Simulation summary

According to r²SCAN, an O atom (bonded to 2 In and 2 Ga; 2.91 Å from the defect) at interstitial H (charge +1; as a hydroxyl; nearest metals Ga at 2.4 Å, Zn at 2.4 Å, Zn at 2.7 Å, In at 3.0 Å and In at 3.2 Å) in amorphous indium gallium zinc oxide with an atomic ratio of In:Ga:Zn = 3:1:1 (remark: not checked against measurements; a learned potential made the glass; without the cell's charged background, about 0.2 eV higher per unit of positive charge; with the core hole its sign may differ) has an initial-state O 1s core-level shift (CLS) from the mean O binding energy in the defect-free film of -0.15 eV and a ΔEB(O 1s, initial state) with respect to the same site in the defect-free cell of 0.22 eV.
According to r²SCAN, an O atom (bonded to 1 In and 2 Ga; 2.53 Å from the defect) at an O vacancy (charge +2; the missing O was bonded to 3 In and 1 Ga; nearest metals Ga at 1.8 Å, In at 2.1 Å, In at 2.1 Å, In at 2.6 Å and Ga at 3.8 Å) in amorphous In-Ga oxide (In:Ga = 2:1) (remark: not checked against measurements; a learned potential made the glass; includes a lasting rearrangement of the glass; without the cell's charged background, about 0.2 eV higher per unit of positive charge; with the core hole its sign may differ) has an initial-state O 1s core-level shift (CLS) from the mean O binding energy in the defect-free film of 0.22 eV and a ΔEB(O 1s, initial state) with respect to the same site in the defect-free cell of 0.34 eV.
According to r²SCAN, an O atom (bonded to 3 Ga; 3.28 Å from the defect) at interstitial H (charge -1; as a hydroxyl; nearest metals Ga at 2.5 Å, Ga at 2.6 Å, Ga at 3.1 Å, Ga at 3.1 Å and Ga at 3.2 Å) in Ga2O3 with an amorphous structure (remark: not checked against measurements; a learned potential made the glass; metals trap two of the electrons; includes a lasting rearrangement of the glass; without the cell's charged background, about 0.2 eV higher per unit of positive charge; with the core hole its sign may differ) has an initial-state O 1s core-level shift (CLS) from the mean O binding energy in the defect-free film of -0.21 eV and a ΔEB(O 1s, initial state) with respect to the same site in the defect-free cell of -0.77 eV.
According to r²SCAN, an O atom (bonded to 1 Ga and 3 Zn; to 1 Ga and 2 Zn without the defect; 2.77 Å from the defect) at an O vacancy with one H 4.1 Å away (charge -1; as H on metal; the missing O was bonded to 2 Ga and 1 Zn; the metals nearest to the vacant site are Zn at 1.3 Å, Ga at 1.4 Å, Ga at 2.5 Å, Ga at 3.3 Å and Ga at 3.7 Å) in amorphous Ga-Zn oxide (Ga:Zn = 2:1) (remark: not checked against measurements; a learned potential made the glass; metals trap two of the electrons; includes a lasting rearrangement of the glass; without the cell's charged background, about 0.2 eV higher per unit of positive charge; with the core hole its sign may differ) has an initial-state O 1s core-level shift (CLS) from the mean O binding energy in the defect-free film of -0.02 eV and a ΔEB(O 1s, initial state) with respect to the same site in the defect-free cell of 0.05 eV.